Calculated properties

Calculations on bis(ethylbenzene)molybdenum adsorbed on a full inhibitor layer of butylphosphonic acid (bound by BuPO3H2 + OH* → PC4H10O3* + H2O; 3.4 per nm²), less one molecule per cell, on amorphous SiO2 with 4.1 OH per nm² (1.45 nm² cell) with r2SCAN+rVV10 (remark: not checked against measurements; a better pose may have been missed; one patch of a glass that a learned potential made; the slab has a lower form) yield an E_ads of the molecule (negative = bound) of -0.76 eV.